Simulation summary

crystal  system  functional  remark  thermodynamic charge-state transition energy (+1/0) measured from the valence band top of amorphous HfO₂ [eV]
oxygen vacancy (V_O) close to the interface between amorphous HfO₂ and amorphous Al₂O₃  interface 1, depth 0.9 Å into a-Al₂O₃, CN(Al) = 2, CN(Hf) = 1  HISS  one site in one model; a metastable level in HSE06; the same calculation in HSE06 missed its lab check  4.04